With DD-RSH-CAM, we obtain for an As dopant on a Mg site (AsMg) in Mg<sub>3</sub>CdTe<sub>4</sub> in #215 (an ordered alloy) a closest arsenic–magnesium distance, charge state -3 of 2.56 angstrom and an off-center displacement of As (charge state -3) of 2.14 angstrom.